Calculated properties

Q: What does DFT-HSE06 give for V3CoNi2 (101) (space group P4/mmm, #123) (d_slab = 9.8 Å)?
A: The electronic density of states near the Fermi level (within about 0.2 eV) is 0.721 states/eV per atom.

Q: What does DFT-r2SCAN give for Ti3CN2 (001) (space group P4/nmm, #129) (d_slab = 12.7 Å)?
A: The electronic density of states near the Fermi level (within about 0.2 eV) is 0.340 states/eV per atom.

Q: What does optB88-vdW give for Hf4CuGa (101) (space group P4/mcc, #124) (d_slab = 8.1 Å)?
A: The electronic density of states near the Fermi level (within about 0.2 eV) is 0.983 states/eV per atom.

Q: What does BEEF-vdW give for Ag2CuSnTe4 (100) (space group I-42m, #121) (d_slab = 6.1 Å)?
A: The electronic density of states near the Fermi level (within about 0.2 eV) is 0.608 states/eV per atom.

Q: What does TM give for a (010) film of LaCo2Zn5 (ca. 7 Å thick, in the ordered crystal's own setting, outermost Zn sites occupied by Ag) (remark: doubtful)?
A: The electronic density of states near the Fermi level (within about 0.2 eV) is 0.691 states/eV per atom.

Task: estimate the DFT-HSE06 result for Ti5Nb (010) (space group Amm2, #38) (d_slab = 4.9 Å).
Answer: electronic density of states near the Fermi level (within about 0.2 eV) 1.093 states/eV per atom

Q: What does DFT-r2SCAN give for the (100) surface of SrRuSi3 (space group I4mm) (6.3 Å film)?
A: The electronic density of states near the Fermi level (within about 0.2 eV) is 0.469 states/eV per atom.

Q: What does DFT-r2SCAN give for ScAg8 (space group I4/mmm, #139)?
A: The electronic density of states near the Fermi level (within about 0.2 eV) is 0.433 states/eV per atom.

Task: estimate the DFT-r2SCAN result for ZrTaAg (100) (space group P4/nmm, #129) (d_slab = 6.8 Å).
Answer: electronic density of states near the Fermi level (within about 0.2 eV) 1.101 states/eV per atom

Q: What does DFT-r2SCAN give for the (110) surface of Ag3Al5 (space group P4/mmm) (8.1 Å film) (remark: doubtful)?
A: The electronic density of states near the Fermi level (within about 0.2 eV) is 0.413 states/eV per atom.

Q: What does DFT-PBEsol give for the (110) surface of YbAu2 (space group I4/mmm) (7.8 Å film) (remark: doubtful)?
A: The electronic density of states near the Fermi level (within about 0.2 eV) is 4.640 states/eV per atom.

Task: estimate the r²SCAN+rVV10 result for CaNiCN (100) (space group P4/nmm, #129) (d_slab = 6.8 Å) (remark: doubtful: the average over energy may be far from the value at the Fermi level itself, and can even change the other way).
Answer: electronic density of states near the Fermi level (within about 0.2 eV) 0.412 states/eV per atom